Calculated properties

cadmium mercury selenide (Cd5HgSe6) (P3m1, trigonal) / DFT-r2SCAN (remark: without LO-TO splitting) / top optical phonon: 197 cm⁻¹
MgSnS3 (Pnma) / DFT-r2SCAN (remark: without LO-TO splitting) / top optical phonon: 368 cm⁻¹
Ga3Al2Bi3Sb2 (C2), +1.6% biaxial strain in the (001) plane / SevenNet-l3i5 (machine-learned potential) (remark: without LO-TO splitting) / top optical phonon: 223 cm⁻¹
MgScPt intermetallic (Cmcm, orthorhombic), (001) biaxial strain, ε_∥ = -4.5%, ε_⊥ = 0 / PET-OMat-S (machine-learned potential) (remark: without LO-TO splitting) / top optical phonon: 397 cm⁻¹
ordered Mg0.5Cd0.5SnO3 (R3, rhombohedral) / DFT-PBEsol (remark: without LO-TO splitting) / top optical phonon: 670 cm⁻¹
ordered ZnS0.5Se0.5 (P-4m2, tetragonal), pressurized to 4.5 GPa / DFT-r2SCAN (remark: without LO-TO splitting) / top optical phonon: 340 cm⁻¹
Ni3Sn (P63/mmc), +2.4% uniaxial strain along [1-100] / DFT-HSE06 (remark: without LO-TO splitting) / top optical phonon: 264 cm⁻¹
Sc2RuPt intermetallic (P4/mmm, tetragonal), (100) plane strained biaxially by +3% / PET-OMAD-S (machine-learned potential) (remark: without LO-TO splitting) / top optical phonon: 310 cm⁻¹
cadmium tin selenide (CdSn4Se5) (I4/m, tetragonal) / SevenNet-l3i5 (machine-learned potential) (remark: doubtful: the cell's symmetry or starting geometry may have kept it from a lower structure; without LO-TO splitting) / top optical phonon: 134 cm⁻¹
HgCuAgSiS4 (I-4, tetragonal) / PET-MAD-S 1.6 (machine-learned potential) (remark: without LO-TO splitting) / top optical phonon: 481 cm⁻¹
RuNi2Al3 intermetallic (P-3m1, trigonal) / HSE03 (remark: without LO-TO splitting) / top optical phonon: 364 cm⁻¹
gold arsenide (AuAs) (P4/nmm, tetragonal), at the lattice parameters of InAs / rev-vdW-DF2 (remark: without LO-TO splitting) / top optical phonon: 158 cm⁻¹
MoRu7 intermetallic (P-6m2, hexagonal) / SevenNet-0 (machine-learned potential) (remark: without LO-TO splitting) / top optical phonon: 247 cm⁻¹
sodium calcium hafnium telluride (Na2CaHfTe4) (P2/m, monoclinic), (001) biaxial strain, ε_∥ = -2.4%, ε_⊥ = 0 / DFT-r2SCAN (remark: without LO-TO splitting) / top optical phonon: 222 cm⁻¹
ordered Ba0.5Ca0.5Sr2InO (I4/mmm, tetragonal), +2.25% shear deformation between [001] and [100] / DFT-PBEsol (remark: without LO-TO splitting) / top optical phonon: 302 cm⁻¹
ordered Ge0.125Si0.875 (Cm, monoclinic), (001) plane strained biaxially by -1.6% / DFT-HSE06 (remark: without LO-TO splitting) / top optical phonon: 533 cm⁻¹